Computed values

According to HSE06, Mg2ZnCdTe4 (Pm) (-1.2% biaxial strain in the (001) plane) has a calculated band-gap energy of 2.42 eV.